Computed values

Q: What does DFT (r2SCAN) give for GeTe (R3m) (polar rhombohedral structure, in biaxial tension in (10-10), equal strains in the plane, free along its normal)?
A: The in-plane Cauchy stress (σ<sub>1</sub> + σ<sub>2</sub>)/2 under 0.8% biaxial strain is 0.47 GPa, the in-plane Cauchy stress (σ<sub>1</sub> + σ<sub>2</sub>)/2 under 2% biaxial strain is 1.07 GPa and the in-plane Cauchy stress (σ<sub>1</sub> + σ<sub>2</sub>)/2 under 4% biaxial strain is 1.88 GPa.